When a (11-20) film of IrB (iridium monoboride) (about 14 Å thick, with Ru for the outermost Ir) is calculated with HISS, the DOS near E_F (about ±0.2 eV) is 0.240 states/eV per atom.
We ran DFT-LDA on the (110) surface of Ca4Al2N in I41/amd (5.1 Å film) and found that its DOS near E_F (about ±0.2 eV) is 0.698 states/eV per atom.
We ran DFT-LDA on the (100) surface of TiMoN in P4/nmm (7.6 Å film) and found that its DOS near E_F (about ±0.2 eV) is 0.750 states/eV per atom.
When a (010) film of TaRu (about 10 Å thick) is calculated with DFT (r2SCAN), the DOS near E_F (about ±0.2 eV) is 0.739 states/eV per atom.
When Y2IrNi in Amm2 is calculated with DFT (PBEsol), the DOS near E_F (about ±0.2 eV) is 0.669 states/eV per atom and the mean magnitude of the group velocity on the Fermi surface is 3.771 10⁵ m/s.
We ran DFT-LDA on the (11-20) surface of NiAs-type TiSe in P63/mmc (10.1 Å film) and found that its DOS near E_F (about ±0.2 eV) is 0.898 states/eV per atom.
When Sr2SnSb2(100) surface in P4/mbm (8.2 Å film) is calculated with DFT-LDA, the DOS near E_F (about ±0.2 eV) is 0.534 states/eV per atom.
We ran DFT (r2SCAN) on a (001) film of Rh4Pd (about 14 Å thick ({110} on the underlying cubic axes), with Co for the outermost Rh) and found that its DOS near E_F (about ±0.2 eV) is 1.143 states/eV per atom, its spin polarization around the Fermi energy is 4.11 % and its maximum site-projected spin moment is 2.300 μ_B.